Calculated properties

Formula, Case, Theory, Remark, Hf 4f7/2 binding energy shift relative to the substrate peak [eV]
"hydroxylated monoclinic HfO2(-111), with 2.3 terminal OH and 2.3 bridging OH per nm²", "surface Hf atom (bonded to 6 O and H; 1.7 Å below the adsorbate-free surface's top heavy atom) beside reacted Ta(NMe2)5 (turned into C10H31N5Ta (with H from the slab, on Hf and O)), coverage 0.76 per nm²", PBEsol ΔSCF on r2SCAN+rVV10 geometries, "its lab check passed, but had no case like this; other products may be lower; less sure, as electrons probably drifted into a level that the hole pulls down; less sure for a transition metal in a compound", 0.13